DFT results

r²SCAN predicts that monoclinic trizinc diarsenate (Zn₃(AsO₄)₂) (C2/c, monoclinic) has a formation enthalpy of -1.52 eV per atom. HSE gives monoclinic RuOF₂ (P2₁, monoclinic) a calculated smallest direct gap of 1.75 eV. r²SCAN gives monoclinic PtCuZn₄ (C2/m, monoclinic) a reflectance at 450 nm of 56 %, a reflectance at 550 nm of 62 %, a reflectance at 633 nm of 68 % and a reflectance at 650 nm of 71 %. r2SCAN+U gives CaV4O9 (P4/n) an average Bader volume per Ca atom of 11.4 Å3, an average Bader volume per V atom of 8.0 Å3 and an average Bader volume per O atom of 14.4 Å3.